Calculated properties

Formula & Case & Method & Remark & Result \\
\hline
clean W(110) surface & tris(tert-butoxy)(hydroxy)silane adsorbed on a full inhibitor layer of aniline (bound by aniline → C6H6N* + ½ H2; 2.7 per nm²), less one molecule per cell,, 1.48 nm² cell & r²SCAN+rVV10 & - & shortest distance from the molecule's O to an inhibitor's H 2.23 Å; height of the precursor's Si above the undisturbed layer's top heavy atom 1.8 Å; net Bader charge of the adsorbed molecule -0.11 e \\
bare TiN(100) & reaction [C2H6N]* + Mo(CO)6 → [C2H6N]Mo(CO)5* + CO at a full inhibitor layer of bis(dimethylamino)dimethylsilane (bound by SiMe2(NMe2)2 → SiC4H12N* + C2H6N*; 1.1 per nm²), 1.78 nm² cell & rev-vdW-DF2//r²SCAN+rVV10 & not checked against measurements; an unconfirmed saddle & transition-state energy (relative to the separated reactants) 1.67 eV; activation barrier (from the adsorbed state) 2.10 eV \\
bare Ru(0001) & reaction C8H18O3P* → C8H17* + HO3P* at a full inhibitor layer of octylphosphonic acid (bound by OctPO3H2 → PC8H18O3* + ½ H2; 5.7 per nm²), 1.57 nm² cell & transition-state theory on r²SCAN+rVV10 & this method missed its lab check on layers' densities and losses; with estimated vibrations & log10 of the prefactor of the forward reaction in s⁻¹ (250 °C) 13.7; log10 of the rate constant of the forward reaction in s⁻¹ (250 °C) -15.9 \\
a-HfO₂ with an OH site density of 6.7 sites/nm² & reaction O-[C3H9Si]* + GaCl3 → O-GaCl2* + [C3H9Si]Cl at a full inhibitor layer of (dimethylamino)trimethylsilane (bound by SiMe3(NMe2) + H* → SiC3H9* + C2H7N; 2.5 per nm²), 1.19 nm² cell, gas at 10 Pa & transition-state theory on optB88-vdW//r²SCAN+rVV10 & not checked against measurements; one patch of a glass that a learned potential made; with estimated vibrations & log10 of the net rate per site in s⁻¹, ignoring competing reactions (150 °C) -9.7; log10 of the net rate per site in s⁻¹, ignoring competing reactions (250 °C) -5.3; log10 of the net rate per site in s⁻¹, ignoring competing reactions (350 °C) -2.5 \\
methylated amorphous SiO₂ with 2.8 Si-CH₃/nm² and 1.4 OH/nm² (model of SiOCH) & reaction AlH3(NMe3) → AlH3* + NMe3 (AlH3(NMe3) = trihydrido(trimethylamine)aluminium) at a full inhibitor layer of (dimethylamino)trimethylsilane (bound by SiMe3(NMe2) + H* → SiC3H9* + C2H7N; 0.7 per nm²), 1.45 nm² cell, gas at 10 Pa & transition-state theory on HSE06-D3(BJ)//r²SCAN+rVV10 & not checked against measurements; one patch of a glass that a learned potential made; the slab may have a lower form; with estimated vibrations & log10 of the rate constant of desorption of the gaseous product in s⁻¹ (250 °C) 12.6 \\
clean Mo(110) surface & reaction C11H19O2* + H2 → Hthd + H* at a full inhibitor layer of 2,2,6,6-tetramethyl-3,5-heptanedione (enol) (bound by Hthd → C11H19O2* + ½ H2; 1.3 per nm²), 1.54 nm² cell & r²SCAN+rVV10 & this method missed its lab check on layers' densities and losses & reaction energy (from the separated reactants to the adsorbed products) 0.11 eV; reaction energy (from the separated reactants to the separated products) 3.00 eV; desorption energy of the gaseous product 2.89 eV \\
clean Cu(100) surface & reaction [C6H6N]* + MoCl5 → Cl* + [C6H6N]MoCl4* at a full inhibitor layer of aniline (bound by aniline → C6H6N* + ½ H2; 3.9 per nm²), 1.01 nm² cell & optB88-vdW//r²SCAN+rVV10 & not checked against measurements & reaction energy (from the separated reactants to the adsorbed products) -1.64 eV \\
β-Si3N4(0001) with 6.0 OH and 6.0 NH per nm², carrying the product of O-H* + Mo(PhEt)2 → O-Mo(PhEt)(PhEt·H)* & reaction Mo(PhEt)(PhEt·H)* + H2 → Mo(PhEt·H)(H2)* + PhEt (with the co-reactant's H-H bond parted), 1.50 nm² cell & ωB97M-V//r²SCAN+rVV10 & not checked against measurements; the reference surface relaxed to a lower form; the slab has a lower form; the surface rearranged as it relaxed & reaction energy (from the separated reactants to the separated products) 0.59 eV \\
a-Al₂O₃ with an OH site density of 7.2 sites/nm² & reaction MoF6 → MoF5* + F* at a full inhibitor layer of ethanol (bound by EtOH + OH* → C2H5O* + H2O; 5.4 per nm²), 1.11 nm² cell, gas at 10 Pa & transition-state theory on rev-vdW-DF2//r²SCAN+rVV10 & not checked against measurements; one patch of a glass that a learned potential made; the slab has a lower form; with estimated vibrations & log10 of the rate constant of the reaction from the adsorbed state in s⁻¹ (400 °C) 6.4 \\